DFT-HSE06 gives SrMgAl2Si2 (P-3m1) (remark: doubtful: it includes the strain energy of another functional's geometry) an alloy formation enthalpy from the P6/mmm parent compounds SrMgSi4 and SrMgAl4 of -128.0 meV atom⁻¹.